Simulation summary

| Crystal | Symmetry | System | Functional | Remark | Isotropic ¹⁷O HFCC [MHz] | Electron–nuclear dipolar coupling constant T for ¹⁷O (A∥ = A_iso + 2T) [MHz] | Electric quadrupole interaction constant eQV_zz/h of O-17 [MHz] | η | Voronoi spin population of the atom [electrons] | p-orbital spin population in the atom's PAW sphere [electrons] |
|---|---|---|---|---|---|---|---|---|---|---|
| monoclinic HfO2 | P21/c | Ta on Hf's site next to interstitial H, charge +1, spin 1/2, about C1 symmetry, nucleus: O with 1 Ta at 2.09 Å and 3 Hf at 2.15 to 2.26 Å, 2.09 Å from the atom with the most spin | DFT-HSE06 | this charge is never the stable one | -0.49 | -7.22 | -1.25 | 0.78 | 0.060 | 0.020 |